Calculated properties

We ran LDA on Al6WO12 (R-3) (remark: doubtful) and found that its hole mass (harmonic mean over directions) is 0.995 m_e. When a sheet of FeTaSe4 (+3.6% uniaxial strain along a shortest lattice vector) is calculated with GGA-PBE, the lowest optical phonon at the zone centre (negative if imaginary) is 103.1 cm⁻¹.